First-principles data

Pd9CuSn2 (P4/mmm) by DFT-r2SCAN => n(Pd 4d) per atom summed over filled states 9.4, centroid of the occupied Pd 4d PDOS (EF = 0) -2.66 eV, n(Cu 3d) per atom summed over filled states 9.8, centroid of the occupied Cu 3d PDOS (EF = 0) -2.04 eV, n(Sn 5s) per atom summed over filled states 1.4, centroid of the occupied Sn 5s PDOS (EF = 0) -7.79 eV
RbK2CrCl6 (P21/c) by r2SCAN+U+rVV10 => n(Rb 4p) per atom summed over filled states 6.0, occupied Rb 4p band centre relative to the VBM -8.70 eV, n(K 3p) per atom summed over filled states 6.0, occupied K 3p band centre relative to the VBM -11.36 eV, n(Cr 3d) per atom summed over filled states 4.4, occupied Cr 3d band centre relative to the VBM -1.73 eV
Rb2PaI6O18 (#148) by DFT-r2SCAN => n(I 5p) per atom summed over filled states 2.1, occupied I 5p band centre relative to the VBM -8.18 eV, n(O 2p) per atom summed over filled states 4.8, occupied O 2p band centre relative to the VBM -5.43 eV
CrInSr3O6 (#167) by r2SCAN+U => n(In 5s) per atom summed over filled states 0.6, occupied In 5s band centre relative to the VBM -5.47 eV, n(In 5p) per atom summed over filled states 0.8, occupied In 5p band centre relative to the VBM -3.45 eV, n(Cr 3d) per atom summed over filled states 4.1, occupied Cr 3d band centre relative to the VBM -1.92 eV
Zn4Pt2Ba3 (#12) by DFT-r2SCAN => n(Ba 5p) per atom summed over filled states 6.0, centroid of the occupied Ba 5p PDOS (EF = 0) -13.94 eV, n(Pt 5d) per atom summed over filled states 9.5, centroid of the occupied Pt 5d PDOS (EF = 0) -2.90 eV, n(Zn 3d) per atom summed over filled states 10, centroid of the occupied Zn 3d PDOS (EF = 0) -7.37 eV
InCu2Sc3 (#123) by DFT-r2SCAN => n(Sc 3d) per atom summed over filled states 1.9, centroid of the occupied Sc 3d PDOS (EF = 0) -1.86 eV, n(Cu 3d) per atom summed over filled states 9.7, centroid of the occupied Cu 3d PDOS (EF = 0) -3.37 eV, n(In 5s) per atom summed over filled states 1.2, centroid of the occupied In 5s PDOS (EF = 0) -5.98 eV
La3Ga4Si4 (C2/m) by DFT-r2SCAN => n(La 5d) per atom summed over filled states 2.1, centroid of the occupied La 5d PDOS (EF = 0) -2.57 eV, n(La 4f) per atom summed over filled states 0.2, centroid of the occupied La 4f PDOS (EF = 0) -1.72 eV, n(Ga 4s) per atom summed over filled states 1.0, centroid of the occupied Ga 4s PDOS (EF = 0) -7.65 eV
cadmium sulfide (CdS) (#223) by r2SCAN+rVV10 => n(Cd 4d) per atom summed over filled states 10, occupied Cd 4d band centre relative to the VBM -7.60 eV, n(S 3p) per atom summed over filled states 5.2, occupied S 3p band centre relative to the VBM -1.95 eV
Ba2Pd4GeBi3 (#115) by r2SCAN+rVV10 => n(Ba 5p) per atom summed over filled states 6.0, centroid of the occupied Ba 5p PDOS (EF = 0) -13.52 eV, n(Pd 4d) per atom summed over filled states 9.4, centroid of the occupied Pd 4d PDOS (EF = 0) -3.01 eV, n(Ge 4s) per atom summed over filled states 1.7, centroid of the occupied Ge 4s PDOS (EF = 0) -8.08 eV
V4TiMnO12 (#5) by r2SCAN+U => n(Mn 3d) per atom summed over filled states 5.1, occupied Mn 3d band centre relative to the VBM -2.58 eV, n(Ti 3d) per atom summed over filled states 1.8, occupied Ti 3d band centre relative to the VBM -4.83 eV, n(V 3d) per atom summed over filled states 2.9, occupied V 3d band centre relative to the VBM -4.29 eV
In3Te (P4/mmm) by r2SCAN+rVV10 => n(In 5s) per atom summed over filled states 1.5, centroid of the occupied In 5s PDOS (EF = 0) -4.33 eV, n(In 5p) per atom summed over filled states 1.5, n(Te 5s) per atom summed over filled states 1.8, centroid of the occupied Te 5s PDOS (EF = 0) -11.19 eV, n(Te 5p) per atom summed over filled states 4.2
TiIr4Zn2Sn (P4/mmm) by DFT-r2SCAN => n(Ti 3d) per atom summed over filled states 2.8, centroid of the occupied Ti 3d PDOS (EF = 0) -3.25 eV, n(Ir 5d) per atom summed over filled states 8.3, centroid of the occupied Ir 5d PDOS (EF = 0) -3.23 eV, n(Zn 3d) per atom summed over filled states 10, centroid of the occupied Zn 3d PDOS (EF = 0) -7.61 eV